Computed values

In experiments on BiFeO3 (perovskite), the saturation moment per atom is 0.01 μB (in a saturating field, 5 K, weak ferromagnetism of canted antiferromagnet, epitaxial film, SQUID magnetometry).
Task: estimate the PBEsol result for α-BiFeO$_3$ ((11$\bar{2}$0) plane strained biaxially by -1%).
Answer: magnetic moment 0.0 μB per atom

Q: What does optB88-vdW give for Zr3MoRu2Si3 (space group Amm2) (remark: doubtful: the average over energy may be far from the value at the Fermi level itself, and can even change the other way)?
A: The density of states within about 0.2 eV of the Fermi energy is 0.357 states/eV per atom.